Computed values

Compound & Case & Method & Remark & Energy relative to the wurtzite film [meV per formula unit] \\
\hline
GaN in the flat-layer P6_3/mmc-type hexagonal structure (planarity imposed), 33.3% of cation sites occupied by Gd & -1% biaxial strain relative to the wurtzite phase's (0001) plane, one Ga$_{32}$Gd$_{16}$N$_{48}$ SQS cell & LDA & not checked against measurements & 387.0 \\